Simulation summary

Q: What does r²SCAN give for Al3Sc intermetallic (No. 221) (L12 structure, in shear on (111) along [11-2], other stresses relaxed) (remark: this method missed its lab check)?
A: The ideal shear strength (ISS) taken as the first peak in true stress is 7.26 GPa and the normalized ideal shear strength τ_max/G is 0.086.

Q: What does GGA-PBEsol give for InP (indium phosphide) (No. 216) (under (110)[1-10] shear, all other stress components relaxed) (remark: the same calculation in r2SCAN missed its lab check; another distortion may set in much earlier)?
A: The ideal shear strength (ISS) taken as the first peak in true stress is 4.62 GPa.

Q: What does GGA-PBEsol give for C (No. 227) (under (001)[110] shear, all other stress components relaxed) (remark: the same calculation in r2SCAN missed its lab check; in r2SCAN an instability sets in before the peak)?
A: The ideal shear strength (ISS) taken as the first peak in true stress is 96.2 GPa.

Task: estimate the RPBE result for W (No. 229) ((112)[-1-11] shear with a fixed superimposed hydrostatic pressure of 8 GPa, other stresses relaxed to their hydrostatic values, stress and strain in excess of the hydrostatic preload) (remark: not checked against measurements).
Answer: ideal shear strength (ISS) taken as the first peak in true stress 18.0 GPa and engineering shear strain at peak shear stress 17.5 %

Task: estimate the GGA-PBEsol result for Ru (No. 194) (under (0001)[1-100] shear, all other stress components relaxed) (remark: the same calculation in r2SCAN missed its lab check).
Answer: ideal shear strength (ISS) taken as the first peak in true stress 18.5 GPa

Task: estimate the RPBE result for RuAl intermetallic (No. 221) ((110)[001] shear with a fixed superimposed hydrostatic pressure of 8 GPa, other stresses relaxed to their hydrostatic values, stress and strain in excess of the hydrostatic preload) (remark: not checked against measurements; in r2SCAN an instability sets in before the peak).
Answer: ideal shear strength (ISS) taken as the first peak in true stress 18.7 GPa and engineering shear strain at peak shear stress 24.5 %

Task: estimate the RPBE result for an ordered alloy with Se on 1 of 16 Si sites in Si (Fd-3m) (neutral Si15Se cell of symmetry F-43m, in shear on (111) along [11-2], other stresses relaxed) (remark: not checked against measurements; earlier instabilities weren't tested).
Answer: ideal shear strength (ISS) taken as the first peak in true stress 6.19 GPa, engineering shear strain at peak shear stress 35 % and relative change in ideal shear strength τ_max vs. the pure host -20.6 %

Task: estimate the RPBE result for Ir (No. 225) ((111)[11-2] shear with a fixed superimposed hydrostatic pressure of 8 GPa, other stresses relaxed to their hydrostatic values, stress and strain in excess of the hydrostatic preload) (remark: not checked against measurements; in r2SCAN an instability sets in before the peak).
Answer: ideal shear strength (ISS) taken as the first peak in true stress 19.4 GPa and engineering shear strain at peak shear stress 15.2 %

Task: estimate the r²SCAN result for ordered Si-for-Ge substitution (1 per 2 Ge sites) in Ge (No. 227) (charge-neutral GeSi cell with F-43m symmetry, sheared on the (111) plane in the [11-2] direction, remaining stresses relaxed to zero) (remark: not checked against measurements; earlier instabilities weren't tested).
Answer: ideal shear strength (ISS) taken as the first peak in true stress 8.02 GPa, engineering shear strain at peak shear stress 31.5 % and relative change in ideal shear strength τ_max vs. the pure host 29.6 %

Q: What does RPBE give for Mo (No. 229) (under (110)[001] shear, all other stress components relaxed) (remark: the same calculation in r2SCAN missed its lab check)?
A: The ideal shear strength (ISS) taken as the first peak in true stress is 20.6 GPa.

Q: What does RPBE give for Rh (No. 225) (under (111)[11-2] shear, all other stress components relaxed) (remark: the same calculation in r2SCAN missed its lab check)?
A: The ideal shear strength (ISS) taken as the first peak in true stress is 11.2 GPa.

Task: estimate the r²SCAN result for ordered Cd-for-Al substitution (1 per 8 Al sites) in AlN (aluminum nitride) (No. 186) (B4 parent lattice, cell formula Al7CdN8, cell symmetry P3m1, total charge 0, shear plane (10-10), shear direction [-12-10], all other stresses zero) (remark: not checked against measurements; earlier instabilities weren't tested).
Answer: ideal shear strength (ISS) taken as the first peak in true stress 15.9 GPa, engineering shear strain at peak shear stress 24.5 % and relative change in ideal shear strength τ_max vs. the pure host -20.1 %

Task: estimate the RPBE result for TaN (tantalum nitride) (No. 225) (under (111)[11-2] shear, all other stress components relaxed) (remark: the same calculation in r2SCAN missed its lab check; in r2SCAN the structure is unstable, or nearly so, even before it's strained; earlier instabilities weren't tested).
Answer: ideal shear strength (ISS) taken as the first peak in true stress 8.51 GPa

Q: What does GGA-PBEsol give for ZnO (zinc oxide) (No. 186) (wurtzite-type, sheared along [-1-123] on (11-22) with the remaining stresses relaxed to zero) (remark: the same calculation in r2SCAN missed its lab check)?
A: The ideal shear strength (ISS) taken as the first peak in true stress is 7.45 GPa.

Task: estimate the RPBE result for MgO (magnesium oxide) (No. 225) (under (111)[-1-12] shear, all other stress components relaxed) (remark: the same calculation in r2SCAN missed its lab check; in r2SCAN an instability sets in before the peak).
Answer: ideal shear strength (ISS) taken as the first peak in true stress 12.3 GPa

Q: What does r²SCAN give for Ta (Im-3m) (in shear on (110) along [1-11], other stresses relaxed) (remark: this method missed its lab check; the structure may change to another form before the highest stress)?
A: The ideal shear strength (ISS) taken as the first peak in true stress is 7.46 GPa and the normalized ideal shear strength τ_max/G is 0.133.

Q: What does GGA-PBEsol give for SrTiO3 (strontium titanium oxide) (No. 221) (cubic perovskite lattice, sheared along [100] on the (001) plane, other strains unconstrained) (remark: the same calculation in r2SCAN missed its lab check; in r2SCAN the structure is unstable, or nearly so, even before it's strained; earlier instabilities weren't tested)?
A: The ideal shear strength (ISS) taken as the first peak in true stress is 30.9 GPa.

Task: estimate the RPBE result for an ordered alloy with In on 1 of 6 Ga sites in GaN (P63mc) (wurtzite structure, neutral Ga5InN6 cell of symmetry P31m, in shear on (10-10) along [-12-10], other stresses relaxed) (remark: not checked against measurements; earlier instabilities weren't tested).
Answer: ideal shear strength (ISS) taken as the first peak in true stress 16.1 GPa, engineering shear strain at peak shear stress 28 % and relative change in ideal shear strength τ_max vs. the pure host -13.5 %

Task: estimate the r²SCAN result for Ti (No. 194) (under (10-10)[-12-10] shear, all other stress components relaxed) (remark: this method missed its lab check; in r2SCAN the structure is unstable, or nearly so, even before it's strained; sensitive to the electronic smearing; earlier instabilities weren't tested).
Answer: ideal shear strength (ISS) taken as the first peak in true stress 4.09 GPa and normalized ideal shear strength τ_max/G 0.079

Q: What does RPBE give for SiC (F-43m) (in shear on (111) along [-1-12], other stresses relaxed) (remark: the same calculation in r2SCAN missed its lab check)?
A: The ideal shear strength (ISS) taken as the first peak in true stress is 47.1 GPa.

Q: What does RPBE give for BaTiO3 (barium titanium oxide) (No. 99) (tetragonal perovskite structure, in shear on (010) along [100], other stresses relaxed) (remark: the same calculation in r2SCAN missed its lab check; in r2SCAN the structure is unstable, or nearly so, even before it's strained; earlier instabilities weren't tested)?
A: The ideal shear strength (ISS) taken as the first peak in true stress is 16.4 GPa.

Q: What does GGA-PBEsol give for Si3N4 (P63/m) (β-Si3N4-type structure, in shear on (11-20) along [0001], other stresses relaxed) (remark: the same calculation in r2SCAN missed its lab check)?
A: The ideal shear strength (ISS) taken as the first peak in true stress is 19.5 GPa.

Task: estimate the RPBE result for Cu (No. 225) ((111)[11-2] shear superimposed on a constant hydrostatic tensile stress of 2 GPa, other stress components relaxed, stress and strain relative to the hydrostatic state) (remark: not checked against measurements).
Answer: ideal shear strength (ISS) taken as the first peak in true stress 1.89 GPa and engineering shear strain at peak shear stress 14 %

Task: estimate the GGA-PBEsol result for O2Si (No. 152) (low-quartz structure, shear plane (01-11), shear direction [2-1-10], all other stresses zero) (remark: the same calculation in r2SCAN missed its lab check; the indices depend on the axes' setting, which may be turned 180° about c from the usual one).
Answer: ideal shear strength (ISS) taken as the first peak in true stress 11.2 GPa